Hf$_{2}$Pt$_{2}$S$_{3}$Se$_{5}$ (P3m1, No. 156) | PET-MAD-S 1.6+D3(BJ) (machine-learned potential) | single-crystal elastic constant C44: 15.12 GPa | Poisson's ratio (Voigt–Reuss–Hill average): 0.226
Au$_{4}$Ga$_{3}$Sb$_{3}$ (P3m1, No. 156) | PET-OMAD-S (machine-learned potential) | single-crystal elastic constant C44: 2.26 GPa | Poisson's ratio (Voigt–Reuss–Hill average): 0.461 | longitudinal sound velocity v$_{l}$ (polycrystalline): 2.983 km/s | aggregate shear-wave velocity V$_{S}$: 0.806 km/s | θ$_{D}$ from the mean sound velocity: 98.40 K
CsSrBiBr6 (P-31c) | PET-MAD-S 1.6 (machine-learned potential) | single-crystal elastic constant C44: 5.38 GPa | Poisson's ratio (Voigt–Reuss–Hill average): 0.360 | longitudinal sound velocity v$_{l}$ (polycrystalline): 1.911 km/s | aggregate shear-wave velocity V$_{S}$: 0.894 km/s | θ$_{D}$ from the mean sound velocity: 84.17 K
Pt$_{4}$Co$_{4}$Ge (I4/mmm, No. 139) | SevenNet-0 (machine-learned potential) | single-crystal elastic constant C44: 58.70 GPa | Poisson's ratio (Voigt–Reuss–Hill average): 0.391 | longitudinal sound velocity v$_{l}$ (polycrystalline): 4.245 km/s | aggregate shear-wave velocity V$_{S}$: 1.794 km/s | θ$_{D}$ from the mean sound velocity: 253.1 K
MgAu5P (P4/mmm) | SevenNet-l3i5 (machine-learned potential) | single-crystal elastic constant C44: 8.19 GPa | Poisson's ratio (Voigt–Reuss–Hill average): 0.444 | longitudinal sound velocity v$_{l}$ (polycrystalline): 2.991 km/s | aggregate shear-wave velocity V$_{S}$: 0.949 km/s | θ$_{D}$ from the mean sound velocity: 122.1 K
Nb2Cr3Ru (R-3m) | MACE-MPA-0 (machine-learned potential) | single-crystal elastic constant C44: 69.21 GPa | Poisson's ratio (Voigt–Reuss–Hill average): 0.351 | longitudinal sound velocity v$_{l}$ (polycrystalline): 5.838 km/s | aggregate shear-wave velocity V$_{S}$: 2.795 km/s | θ$_{D}$ from the mean sound velocity: 384.8 K
Mg$_{4}$LaIn$_{3}$ (P4/mmm, No. 123) | PET-OMat-S (machine-learned potential) | single-crystal elastic constant C44: 25.25 GPa | Poisson's ratio (Voigt–Reuss–Hill average): 0.279 | longitudinal sound velocity v$_{l}$ (polycrystalline): 3.911 km/s | aggregate shear-wave velocity V$_{S}$: 2.164 km/s | θ$_{D}$ from the mean sound velocity: 240.1 K
Ru$_{9}$Ir (P-6m2, No. 187) | PET-OMat-S (machine-learned potential) | single-crystal elastic constant C44: 150.0 GPa | Poisson's ratio (Voigt–Reuss–Hill average): 0.257 | longitudinal sound velocity v$_{l}$ (polycrystalline): 6.352 km/s | aggregate shear-wave velocity V$_{S}$: 3.634 km/s | θ$_{D}$ from the mean sound velocity: 500.6 K
MnNi$_{5}$P (P4/mmm, No. 123) | MACE-MPA-0 (machine-learned potential) | single-crystal elastic constant C44: 95.76 GPa | Poisson's ratio (Voigt–Reuss–Hill average): 0.305 | longitudinal sound velocity v$_{l}$ (polycrystalline): 6.188 km/s | aggregate shear-wave velocity V$_{S}$: 3.276 km/s | θ$_{D}$ from the mean sound velocity: 480.2 K
SrCoSb (P6$_{3}$/mmc, No. 194), on the lattice of SrPdSb | SevenNet-0 (machine-learned potential) | single-crystal elastic constant C44: 18.65 GPa | Poisson's ratio (Voigt–Reuss–Hill average): 0.270 | longitudinal sound velocity v$_{l}$ (polycrystalline): 3.286 km/s | aggregate shear-wave velocity V$_{S}$: 1.844 km/s | θ$_{D}$ from the mean sound velocity: 201.9 K
SrB$_{2}$PbO$_{6}$ (R-3, No. 148) | MACE-MPA-0 (machine-learned potential) | single-crystal elastic constant C44: 34.02 GPa | Poisson's ratio (Voigt–Reuss–Hill average): 0.311 | longitudinal sound velocity v$_{l}$ (polycrystalline): 5.266 km/s | aggregate shear-wave velocity V$_{S}$: 2.759 km/s | θ$_{D}$ from the mean sound velocity: 389.3 K
HfIrCuIn (F-43m, No. 216) | DFT (PBEsol) | single-crystal elastic constant C44: 80.65 GPa | Poisson's ratio (Voigt–Reuss–Hill average): 0.387 | longitudinal sound velocity v$_{l}$ (polycrystalline): 4.118 km/s | aggregate shear-wave velocity V$_{S}$: 1.770 km/s | θ$_{D}$ from the mean sound velocity: 234.4 K
Sr2IrH5 (I4mm) | MACE-MPA-0 (machine-learned potential) | single-crystal elastic constant C44: 22.20 GPa | Poisson's ratio (Voigt–Reuss–Hill average): 0.277 | longitudinal sound velocity v$_{l}$ (polycrystalline): 3.868 km/s | aggregate shear-wave velocity V$_{S}$: 2.149 km/s | θ$_{D}$ from the mean sound velocity: 295.1 K
Ta$_{2}$Cr$_{3}$C$_{2}$N$_{3}$ (P3m1, No. 156) | MACE-MPA-0 (machine-learned potential) | single-crystal elastic constant C44: 78.22 GPa | Poisson's ratio (Voigt–Reuss–Hill average): 0.312 | longitudinal sound velocity v$_{l}$ (polycrystalline): 6.231 km/s | aggregate shear-wave velocity V$_{S}$: 3.257 km/s | θ$_{D}$ from the mean sound velocity: 511.3 K
NaCaScF6 (P3) | PET-MAD-S 1.6 (machine-learned potential) | single-crystal elastic constant C44: 57.67 GPa | Poisson's ratio (Voigt–Reuss–Hill average): 0.264 | longitudinal sound velocity v$_{l}$ (polycrystalline): 6.532 km/s | aggregate shear-wave velocity V$_{S}$: 3.700 km/s | θ$_{D}$ from the mean sound velocity: 549.1 K
Sc$_{4}$CoPt$_{2}$Pd (R-3m, No. 166) | MACE-MPA-0 (machine-learned potential) | single-crystal elastic constant C44: 40.10 GPa | Poisson's ratio (Voigt–Reuss–Hill average): 0.345 | longitudinal sound velocity v$_{l}$ (polycrystalline): 4.491 km/s | aggregate shear-wave velocity V$_{S}$: 2.182 km/s | θ$_{D}$ from the mean sound velocity: 282.6 K
AgNi$_{2}$SbTe$_{4}$ (I-42m, No. 121) | SevenNet-l3i5 (machine-learned potential) | single-crystal elastic constant C44: 3.01 GPa | Poisson's ratio (Voigt–Reuss–Hill average): 0.452 | longitudinal sound velocity v$_{l}$ (polycrystalline): 3.264 km/s | aggregate shear-wave velocity V$_{S}$: 0.971 km/s | θ$_{D}$ from the mean sound velocity: 108.2 K
Mn$_{2}$AlInN (P4/mmm, No. 123) | SevenNet-l3i5 (machine-learned potential) | single-crystal elastic constant C44: 15.51 GPa | Poisson's ratio (Voigt–Reuss–Hill average): 0.387 | longitudinal sound velocity v$_{l}$ (polycrystalline): 4.380 km/s | aggregate shear-wave velocity V$_{S}$: 1.883 km/s | θ$_{D}$ from the mean sound velocity: 273.4 K
Ti2Mn2Co2AlGe (P-4m2) | r2SCAN meta-GGA (remark: doubtful) | single-crystal elastic constant C44: 93.88 GPa | maximum atom-resolved spin moment: 3.325 μ_B
SbB$_{4}$N$_{5}$ (I-4, No. 82), on the lattice of AlB4N5 | SevenNet-l3i5 (machine-learned potential) | single-crystal elastic constant C44: 210.4 GPa | Poisson's ratio (Voigt–Reuss–Hill average): 0.335 | longitudinal sound velocity v$_{l}$ (polycrystalline): 10.62 km/s | aggregate shear-wave velocity V$_{S}$: 5.289 km/s | θ$_{D}$ from the mean sound velocity: 933.1 K
Y$_{3}$PBi$_{2}$ (P-3m1, No. 164) | SevenNet-0 (machine-learned potential) | single-crystal elastic constant C44: 40.61 GPa | Poisson's ratio (Voigt–Reuss–Hill average): 0.334 | longitudinal sound velocity v$_{l}$ (polycrystalline): 3.703 km/s | aggregate shear-wave velocity V$_{S}$: 1.848 km/s | θ$_{D}$ from the mean sound velocity: 202.8 K
bcc indium metal | vdW-DF2 | single-crystal elastic constant C44: 2.30 GPa | Poisson's ratio (Voigt–Reuss–Hill average): 0.446 | longitudinal sound velocity v$_{l}$ (polycrystalline): 1.876 km/s | aggregate shear-wave velocity V$_{S}$: 0.588 km/s | θ$_{D}$ from the mean sound velocity: 61.40 K; vs experiment: In (A6 (tetragonal), I4/mmm): transverse speed of sound 710 m/s; In (I4/mmm): longitudinal speed of sound 2.5 km/s, Debye temperature 111 K; In (tetragonal): Poisson's ratio 0.45 (polycrystal, derived from measured elastic moduli)
Ba$_{2}$MgF$_{6}$ (I4/mmm, No. 139) | PET-MAD-S 1.6 (machine-learned potential) | single-crystal elastic constant C44: 38.56 GPa | Poisson's ratio (Voigt–Reuss–Hill average): 0.261 | longitudinal sound velocity v$_{l}$ (polycrystalline): 4.795 km/s | aggregate shear-wave velocity V$_{S}$: 2.729 km/s | θ$_{D}$ from the mean sound velocity: 368.4 K
VW$_{5}$Sn$_{2}$ (P-4m2, No. 115) | MACE-MPA-0 (machine-learned potential) | single-crystal elastic constant C44: 83.69 GPa | Poisson's ratio (Voigt–Reuss–Hill average): 0.341 | longitudinal sound velocity v$_{l}$ (polycrystalline): 5.218 km/s | aggregate shear-wave velocity V$_{S}$: 2.565 km/s | θ$_{D}$ from the mean sound velocity: 337.2 K